DFT results

Formula	System	Theory	Net spin on all the As atoms [electrons]	Net spin on all the Ga atoms [electrons]	Net spin on all the Ta atoms [electrons]
GaAs	Ta on the Ga site, q = 0, S = 1, ~T$_d$	r2SCAN on HSE06 geometries	0.23	0.31	1.46